compound & system & method & remark & result \\
\hline
Ca-doped polar orthorhombic HfO2 (Pca2₁) with Ca on 3.12% of cation sites and charge-compensating vacancies on 1.56% of O sites & (001) film at +2% biaxial strain, one quasi-random Hf31CaO63 cell, uniform polarization reversal with oxygen crossing the cation planes, through Pbcm & DFT (PBEsol) & not checked against measurements & ferroelectric switching barrier 168.1 meV per formula unit; ΔE(reversed − initial), same dopant site occupancy -0.1 meV per formula unit; Ps = ΔP/2 along the c axis 68.7 μC/cm2 \\
polar orthorhombic (Pca21) Hf0.5Zr0.5O2 & (111) film at -2% biaxial strain, one quasi-random Hf16Zr16O64 cell, lowest unconstrained path found for polarization reversal in 32 formula units & r2SCAN meta-GGA & not checked against measurements & ferroelectric switching barrier 27.7 meV per formula unit \\
Y-doped polar orthorhombic Hf0.5Zr0.5O2 (Pca2₁) with Y on 6.25% of cation sites and charge-compensating vacancies on 1.56% of O sites & stress-free, one quasi-random Hf15Zr15Y2O63 cell, uniform polarization reversal with oxygen crossing the cation planes, through Pbcm & r²SCAN+rVV10 & not checked against measurements & ferroelectric switching barrier 146.7 meV per formula unit; ΔE(reversed − initial), same dopant site occupancy 3.6 meV per formula unit; Ps = ΔP/2 along the c axis 66.4 μC/cm2 \\
polar orthorhombic (Pca21) ZrO2 with Ga on 12.5% of the cation sites and compensating vacancies on 3.12% of the O sites & stress-free, one quasi-random Zr28Ga4O62 cell, uniform polarization reversal with oxygen crossing the cation planes, through Pbcm & HSE06 on r²SCAN+rVV10 geometries & not checked against measurements; the polar phase is strongly distorted; includes an atom's hop to another site & ferroelectric switching barrier 169.4 meV per formula unit \\